1. MnGe4Se5, (100) film, about 9 Å thick, with Pb for the outermost Ge: DFT-r2SCAN net spin moment 0.50 μB/atom
2. NiAg4Al5 (No. 6), indium substitutional on aluminum (site 1 of 5), 1 in 20: DFT-r2SCAN density of states within about 0.4 eV of the Fermi energy 0.266 states/eV per atom